Formula & Symmetry & Theory & Absorption of a small sphere in water (400 to 700 nm) [μm²/μm³] & Absorption of a small sphere in water (700 to 1350 nm) [μm²/μm³] \\
\hline
PtGaAl4 & I41/amd & DFT (r2SCAN) & 7.8 & 9.7 \\
NiCu5Ga2 & P4/mmm & DFT (r2SCAN) & 22 & 3.4 \\